DFT results

compound  space group  theory  lowest optical phonon at the zone centre (negative if imaginary) [cm⁻¹]
AlGa2Ge  P4/mmm  r2SCAN  -61.16